Computed values

When HfZrZnAg (P4mm) (same cell size and shape as HfZrAuAg) is calculated with r2SCAN+SOC, the density of states within about 0.2 eV of the Fermi energy is 0.339 states/eV per atom and the average electron speed at the Fermi level is 5.284 10⁵ m/s.